When the etch step (*O)3Si(OH) + HF(g) + HF(g) → (*O)3SiF + HF(g) + H2O(g) (HF replacing OH, with a second HF as the proton's relay) on amorphous SiO<sub>2</sub> surface with 1.4 free OH/nm² (initial d(Si-O) = 1.62, 1.63, 1.65, 1.66 Å at the reacting Si, 1.62 Å bond broken, cell area 1.45 nm²) is calculated with rev-vdW-DF2//r2SCAN+rVV10 (remark: not checked against measurements; one patch of a glass that a learned potential made; one site of one small amorphous model; the surface is metastable, as it has a lower form), the coadsorption energy E<sub>coads</sub> of both reactant molecules (negative = bound) is -1.31 eV, the net energy change from isolated reactants to isolated products is -0.36 eV, the relative energy of the adsorbed product state (separated reactants = 0) is -0.82 eV and the E<sub>des</sub> (both gaseous products together) is 0.45 eV.